Computed values

r2SCAN predicts that Mo₁₆Ni₃₁Sn in #42 has a shear modulus μ of 95 GPa and an E-modulus of 252 GPa.
a search for surface states (r2SCAN+rVV10) gives CuMgInTe₃ in #8 (remark: may differ on a face or cut of like energy) a computed energy depth to which empty surface states extend into the bandgap of 0.00 eV, a computed energy by which filled surface states extend into the bandgap of 0.00 eV and a computed part of the energy gap Eg taken up by surface states of 0.00 eV.
r2SCAN predicts that the (100) surface of ZrMoO₅ in #15 has an E_vac − E_VBM of 7.55 eV.
PBE0 gives Zn₇MnHf₈F₄₈ in #148 a computed electronic band gap of 6.56 eV.